Computed values

NbVMo (space group Imma)
functional: r²SCAN
V$_{zz}$(Nb): -0.35 ×10²¹ V/m²
asymmetry parameter of the electric field gradient at Nb: 0.82
absolute value of the nuclear quadrupole coupling constant of niobium: 2.73 MHz
highest nuclear quadrupole resonance frequency of niobium: 0.430 MHz
V$_{zz}$(V): 0.73 ×10²¹ V/m²
asymmetry parameter of the electric field gradient at V: 0.67